According to a collision-limit estimate on ωB97M(2)//PBE0-D3(BJ) with Lindemann falloff, the gas-phase reaction AlBrI2 → AlBrI + I (remark: not checked against measurements) has a log10 of the upper limit to the rate constant in s⁻¹ at 300 °C in 100 Pa of N<sub>2</sub> of -16.4.

At the ωB97M-V//r2SCAN+rVV10 level, the reaction Si-H* + aniline → Si-NHPh* + H2 on SiO<sub>2</sub>(101) (α-cristobalite, 4.9 Si-H/nm²) (slab cell with a surface area of 1.63 nm²) (remark: r2SCAN+rVV10 missed its lab check on barriers) shows a ΔE‡ (from the adsorbed state) of 2.02 eV and an apparent barrier (transition state vs. separated reactants) of 1.51 eV.

At the r2SCAN+rVV10 level, Ge substitutional at the Se site of freestanding single-layer 1T-PtSe<sub>2</sub> shows a lowest-energy charge state for a mid-gap Fermi level of 0.00 e.

According to HSE06, Ru in an interstitial position in monoclinic hafnium dioxide [P2<sub>1</sub>/c, No. 14] (μ<sub>tot</sub>(q = +3) = 1 μB, μ<sub>tot</sub>(q = +2) = 2 μB) (remark: a lower electronic state was found; the spin is unsure; such barriers missed their lab check, and real ones can be far lower) has a Marcus electron-capture barrier, q = +3 of 0.59 eV.

According to LAK on r2SCAN geometries, an O atom (bonded to 2 In and 1 Ga at 1.84 to 2.13 Å) in low-density a-InGaZnO<sub>4</sub> (ρ = 4.75 g/cm³) (sample 4, generated by quenching, no defect introduced) (remark: such values missed their lab check; a learned potential made the glass) has a ¹⁷O quadrupole coupling C_Q (eQV_zz/h) of 4.03 MHz.

According to r2SCAN-D4//ωB97X-D3(BJ), the gas-phase ion-pair formation e⁻ + ZnMe(nBu) → Zn(nBu)⁺ + CH3⁻ + e⁻ (remark: not checked against measurements) has a thermodynamic threshold energy at 0 K of 9.83 eV.

At the ωB97M-V//ωB97X-D3(BJ) level, Ti(NH<sub>2</sub>)<sub>2</sub>⁻ formation by electron attachment to gas-phase TiCl(NH<sub>2</sub>)<sub>2</sub> with loss of a neutral chlorine atom (remark: not checked against measurements) shows a thermodynamic threshold energy at 0 K of 4.61 eV.

At the a collision-limit estimate on r2SCAN-D4//PBE0-D3(BJ) level, the gas-phase reaction [Ge(OMe)2]2 → 2 Ge(OMe)2 (remark: not checked against measurements) shows an upper bound on log10(k∞/s⁻¹) at 200 °C of 8.3, an upper bound on log10(k∞/s⁻¹) at 300 °C of 10.2 and an upper bound on log10(k∞/s⁻¹) at 400 °C of 11.6.

At the rev-vdW-DF2//r2SCAN+rVV10 level, the reaction Ru(tmm)(CO)3 → C7H5O3Ru* + H* (by C-H scission; Ru(tmm)(CO)3 = tricarbonyl(trimethylenemethane)ruthenium) at a full inhibitor layer of butanal (bound by butanal → C4H7O* + ½ H2; 4.0 per nm²) on bare W(110) surface (slab cell with a surface area of 1.48 nm²) (remark: not checked against measurements; the inhibitors move aside, over an unknown barrier) shows a reaction energy from the separated reactants to the adsorbed products of 1.37 eV.

At the r2SCAN level, a Ga atom (bonded to 5 O; 3.86 Å from the defect) at an O vacancy holding one H (charge +1; as H on metal; the missing O was bonded to 2 In and 2 Zn; nearest metals Zn at 1.8 Å, Zn at 1.9 Å, In at 2.2 Å, In at 2.6 Å and Ga at 3.4 Å) in amorphous In-Ga-Zn oxide (In:Ga:Zn = 2:1:2) (remark: not checked against measurements; a learned potential made the glass; without the cell's charged background, about 0.2 eV higher per unit of positive charge; with the core hole its sign may differ) shows a Ga 1s binding energy shift in the initial-state approximation, relative to the Ga mean in the pristine film of 0.05 eV and a ΔE<sub>B</sub>(Ga 1s, initial state) with respect to the same site in the defect-free cell of 0.07 eV.

At the rev-vdW-DF2 level, the elementary step CH<sub>3</sub>C(C)CH<sub>2</sub>* + * → CH<sub>2</sub>CC* + CH<sub>3</sub>* on Al-terminated RuAl(100) (remark: not checked against measurements) shows a reaction energy at infinite separation of the adsorbed species of 0.30 eV.

At the r2SCAN+rVV10 level, a neutral In atom on Ga's site in clean GaN(000-1) 2x2, Ga adatom model (lateral cell area of 1.05 nm²) shows a mean length of the In atom's bonds to the host (in an adatom's place) of 2.21 Å, a d<sub>mean</sub> of the In–host bonds, In in the 2nd atomic layer of 2.17 Å, a mean length of the In atom's bonds to the host (in the fourth atomic layer) of 2.11 Å and an average bond length between an In atom in the sixth atomic layer and its host neighbors of 2.11 Å.

At the CCSD(T)//ωB97X-D3(BJ) level, GeHI⁻ formation by electron attachment to gas-phase GeHI<sub>2</sub> with loss of a neutral iodine atom (remark: not checked against measurements) shows a thermodynamic threshold energy at 0 K of -0.20 eV.

According to ωB97M-V/C-PCM//B3LYP-D4 with no outer waters and a literature proton hydration energy, the aqueous half-reaction [Cu(C3H6NO2)(H2O)4]⁺ + e⁻ ⇌ [Cu(C3H6NO2)(H2O)] + 3 H2O (ligand, in any protonation state: L-alaninate) (remark: the same calculation in ωB97M-V/SMD missed its lab check) has a standard-state reduction potential referenced to SHE of 0.32 V.

According to r2SCAN with semicore states, a Zn atom (bonded to 4 O at 1.89 to 2.13 Å) in amorphous 2:1:1 indium-gallium-zinc oxide (sample 2, generated by quenching, no defect introduced) (remark: such values missed their lab check; a learned potential made the glass) has a ⁶⁷Zn quadrupolar coupling constant C_Q of 30.0 MHz.

At the r2SCAN+rVV10 level, the reaction SiH4(g) + H* → SiH3* + H2(g) (exchange with a surface group; the molecule's Si atom gives one of its own H atoms to the leaving group, and takes the surface's) at a surface Si atom on Si(111):H (lateral cell area of 1.15 nm²) shows a ΔZPE‡ (transition state minus adsorbed state) of -0.13 eV, a zero-point energy correction to the transition-state energy relative to the separated reactants of -0.10 eV, a ZPE contribution to the adsorption energy of the precursor state before reaction of 0.03 eV and a difference in zero-point energy between the separated products and the separated reactants (products minus reactants) of -0.10 eV.

According to r2SCAN, Al-doped Σ9 (114)[1-10] symmetric tilt grain boundary in bcc Mo (areal solute density 1/0.84 nm⁻²) (remark: only its sign was checked against measurements) has a ΔW<sub>sep</sub> per solute atom (Rice-Wang), as-cleaved solute site, negative for embrittlement of -0.69 eV and a change in work of separation per unit area (solute left in its as-cleaved position) of -0.13 J/m².

At the DD-r2SCAN level, Ni on Ga's site in β-Ga2O3 [C2/m] (in its lowest form at each charge) (remark: the supercell may bias an open shell's anisotropy; not checked against measurements) shows a minimum eigenvalue of the elastic dipole tensor P(q = -1), electron chemical potential at the VBM (positive for a defect that expands the host) of 2.4 eV, a second-largest principal value of the elastic dipole tensor P<sub>ij</sub> at q = -1 with the Fermi level at the valence band edge (positive sign for expansion) of 3.4 eV and a highest principal component of the elastic dipole tensor, P<sub>max</sub> (charge state -1, Fermi level at the valence band maximum, positive for expansion of the host) of 4.1 eV.

According to r2SCAN+rVV10, a surface N atom (bonded to 2 H and Si, and to Hf of the adsorbate; donating an H bond to N; 0.1 Å above the adsorbate-free surface's top heavy atom; one of 3 alike) beside the adsorbed product of the step N-HfCl3* + N2H4 → N-HfCl2(NHNH2)* + HCl (earlier: HfCl4 binds at N-H and loses Cl as HCl) on β-Si3N4(0001) with 6.0 NH2 and 6.0 NH per nm² (coverage 0.67 per nm²) (remark: the product may have lower forms) has a shortest N–H bond of 1.01 Å, a longest N-H bond distance of 1.02 Å, a nitrogen–silicon bond length of 1.74 Å, a r(N_surf–Hf_ads) of 2.43 Å and a H-bond distance between its own H and the accepting N atom of 2.25 Å.

According to r2SCAN-D4//ωB97X-D3(BJ), the gas-phase dissociative ionization e⁻ + SiFCl3 → SiCl3⁺ + F + 2 e⁻ (remark: not checked against measurements) has a thermodynamic threshold energy at 0 K of 14.41 eV.

At the r2SCAN with a full core hole level, an O atom (of a hydroxyl; neighbours Zn at 2.04 Å (which has 5 O), Zn at 2.05 Å (4 O), In at 2.14 Å (5 O); H at 0.991 Å; 0.99 Å from the defect) at interstitial H (charge +1; as a hydroxyl; nearest metals In at 2.5 Å, Zn at 2.5 Å, Zn at 2.5 Å, Zn at 2.7 Å and In at 2.8 Å) in amorphous In-Ga-Zn oxide (In:Ga:Zn = 1:1:4) (1 eV broadening, energy scale calibrated to ZnO's measured peak) (remark: such values missed their lab check; a learned potential made the glass; includes a lasting rearrangement of the glass) shows an oxygen K-edge photoabsorption onset (defined by σ reaching 0.25 Mb) of 533.80 eV, a centroid energy of the O K-edge absorption spectrum between 528 and 548 eV of 539.59 eV, an energy position of peak 1 of 2 in the O K-edge X-ray absorption near-edge structure of 537.3 eV and an E<sub>peak</sub> (O K-edge XAS, 2nd of 2 peaks) of 539.0 eV.

According to r2SCAN+rVV10, the etch step (*Ge)(*Si)SiF2 + F2(g) → (*Si)SiF3 + *GeF (F2 breaking the Si-Ge back bond; once the site has reacted with 1 F2) on F-terminated Si<sub>0.5</sub>Ge<sub>0.5</sub>(100)-(2×1) surface with one F per dimer atom (Si site starting with two Si–F bonds (1.59, 1.59 Å), one Si–Si bond (2.34 Å) and one Si–Ge bond (2.38 Å), 1.22 nm² periodic cell) (remark: one random arrangement of the alloy) has a bond distance of the new Si–F bond in the final state of 1.62 Å and a bond distance of the new Ge–F bond in the final state of 1.86 Å.

According to transition-state theory on optB88-vdW//r2SCAN+rVV10, the reaction HBpin → B(pin)* + H* (HBpin = pinacolborane) on amorphous Al<sub>2</sub>O<sub>3</sub> surface bearing 7.2 OH groups per nm² (in-plane cell area 1.11 nm², pressure of the gas 10 Pa) (remark: r2SCAN+rVV10 missed its lab check on sticking probabilities; includes a surface proton's move; one patch of a glass that a learned potential made; the slab has a lower form; with estimated vibrations) has a common logarithm of the forward reaction rate coefficient (per second, from the adsorbed state) at 250 °C of 6.1.

According to rev-vdW-DF2, the reaction Rh(C2H4)2(acac)(g) + 5/2 H2(g) → Rh(s) + 2 C2H4(g) + 2 CO(g) + 3 CH4(g) (acac: acetylacetonate) (remark: this method missed its lab check, putting depositions too far uphill) has an electronic contribution to the reaction energy of 0.12 eV, a Δ<sub>r</sub>G at 200 °C, p<sub>i</sub> = 1 bar for every gas of -2.62 eV, a Δ<sub>r</sub>G at 300 °C, p<sub>i</sub> = 1 bar for every gas of -3.20 eV and a Δ<sub>r</sub>G at 400 °C, p<sub>i</sub> = 1 bar for every gas of -3.75 eV.

At the r2SCAN level, AlN, layered hexagonal, buckling suppressed by constraint, cation-site dopants Zn (8.33%) and Si (8.33%) (epitaxially strained to the (0001) plane of the wurtzite phase at +3% biaxial strain, single Al<sub>40</sub>Zn<sub>4</sub>Si<sub>4</sub>N<sub>48</sub> SQS) (remark: not checked against measurements) shows a cell parameter a of 3.198 Å and a lattice constant c of 4.307 Å.

According to harmonic transition-state theory on rev-vdW-DF2, the reaction Ir(cod)* + O* → Ir* + cyclo[CH(O)CH2CH2CHCHCH2CH2CH]* on Ir(111) (cod: 1,5-cyclooctadiene) (remark: this method missed its lab check on barriers; only an estimate, as no saddle converged) has a log10 of the forward rate coefficient in s⁻¹ per surface site at 200 °C, for unit coverages of the reactants of -19.7, a log10 of the forward rate coefficient in s⁻¹ per surface site at 300 °C, for unit coverages of the reactants of -14.1, a log10 of the forward rate coefficient in s⁻¹ per surface site at 400 °C, for unit coverages of the reactants of -10.2 and a log10 of the reverse rate constant in s⁻¹ at 300 °C, per site at unit coverages of 1.0.

According to HSE06 on r2SCAN geometries, an In atom (neighbours O at 2.13, 2.14 and 2.15 Å; nearest metal Zn at 2.84 Å; 4.09 Å from the defect) with the most spin in its sphere at an O vacancy holding one H (charge 0; as H on metal; the missing O was bonded to 4 Zn; nearest metals Zn at 1.7 Å, Zn at 1.8 Å, Zn at 2.3 Å, Zn at 3.2 Å and Zn at 3.4 Å) in amorphous indium zinc oxide with an atomic In:Zn ratio of 1:2 (remark: not checked against measurements; a learned potential made the glass; this method's Ga and In couplings were 30 to 70% too small in two measured radicals; the isotropic part lacks core polarization; this form is never the stable one in HSE06) has a ¹¹⁵In isotropic hyperfine coupling constant of 5795 MHz, an A<sub>min</sub>(¹¹⁵In) (hyperfine principal value of smallest magnitude) of 5698 MHz, a ¹¹⁵In hyperfine coupling tensor principal component (intermediate in magnitude) of 5706 MHz and a ¹¹⁵In hyperfine interaction along the principal axis of strongest coupling of 5982 MHz.

At the HSE06-D3//r2SCAN+rVV10 level, HCl on AlN(0001) where each top Al atom carries either OH (three in four) or H<sub>2</sub>O (one in four) (molecular adsorbate, areal density 1.00 nm⁻²) (remark: not checked against measurements; the slab has an unscreened polarization field; the surface is metastable, as it has a lower form; at best metastable, as a reacted form is lower in r2SCAN+rVV10) shows a ΔE<sub>ads</sub> (negative means binding) of -0.21 eV.

According to r2SCAN+rVV10, a metal–insulator–metal stack (P42/nmc Hf<sub>0.5</sub>Zr<sub>0.5</sub>O<sub>2</sub> (100) film, TiN (111) electrodes with Ti termination, short-circuited) (8 cation planes thick, ordered alloy, clamped to the polar phase's lattice, pseudocubic indices, fourfold axis in the plane along the polar phase's long axis, rock-salt TiN strained to fit the film, abrupt single-domain model, at the wider of its two interfaces) (remark: not checked against measurements) has a N<sub>contacts</sub>/A for O(film)–Ti(electrode) of 22.7 per nm², a min. contact length (film O to electrode Ti) of 2.09 Å, an average O(film)–Ti(electrode) contact distance of 2.19 Å, a N<sub>contacts</sub>/A for Zr(film)–Ti(electrode) of 12.6 per nm², a min. contact length (film Zr to electrode Ti) of 2.88 Å and an average Zr(film)–Ti(electrode) contact distance of 3.30 Å.

According to ωB97X-D3(BJ), gaseous ZnCl2(thf) (name: dichloro(tetrahydrofuran)zinc) has a zero point energy (ZPE) of 3.335 eV.

According to scalar-relativistic ωB97M-V, the Y–Tl pair (neutral atoms, isolated) (head-on impact, CM-frame energies, lowest electronic state obtained) (remark: not checked against measurements; lacks spin-orbit coupling, which matters here) has an apsis of the collision at 1 eV of 2.321 Å, an apsis of the collision at 3 eV of 2.149 Å, an apsis of the collision at 10 eV of 1.866 Å, an apsis of the collision at 30 eV of 1.569 Å and an apsis of the collision at 100 eV of 1.247 Å.

According to DD-r2SCAN, substitutional S on the Si site in 4H-carborundum [P6<sub>3</sub>mc, No. 186] (quasi-cubic Si site, spin moment 1 μB in charge state +1 and 0 μB in charge state 0) (remark: the same atoms are lower as another defect; from an extrapolated curve; such barriers missed their lab check, and real ones can be far lower) has a classical barrier for electron capture at charge state +1 (configuration-coordinate diagram) of 0.33 eV.